First-principles data

When YScGe2O7 (space group C2) is calculated with MS1, the conduction-band effective mass is 0.48 m_0.
We ran HSE06 on Mg₂Zn₃S₅ (space group Imm2) ([010] axis strained uniaxially by -1%) and found that its largest S–ligand distance in the first coordination shell is 2.440 Å and its ⟨ε⊥⟩ is 0.318 %.